Simulation summary

clean Si(001)-2×1 treated in a periodic cell of four dimers, reaction SiH3CH3(g) → SiH2CH3* + H* (dissociative adsorption) at the two atoms of one dimer (bare Si and bare Si), 1.18 nm² slab cell | transition-state theory on HSE06-D3(BJ)//r²SCAN+rVV10 (remark: r2SCAN+rVV10 missed its lab check on barriers) | log10 of the reaction rate per free site in s⁻¹ from the gas at 1 Torr and 400 °C 4.2 | log10 of the reaction rate per free site in s⁻¹ from the gas at 1 Torr and 600 °C 3.7 | log10 of the reaction rate per free site in s⁻¹ from the gas at 1 Torr and 800 °C 3.4 | log10 of the reaction rate per free site in s⁻¹ from the gas at 1 Torr and 1000 °C 3.3 | base-10 logarithm of the rate constant (s⁻¹) at 400 °C, with the adsorbed state as the initial state 9.7 | base-10 logarithm of the rate constant (s⁻¹) at 600 °C, with the adsorbed state as the initial state 10.3